Computed values

Formula & Space group & Method & Theoretical direct gap E$_g$,dir [eV] \\
\hline
orthorhombic TaScSr$_2$O$_6$ & No. 38 & mBJ & 2.830 \\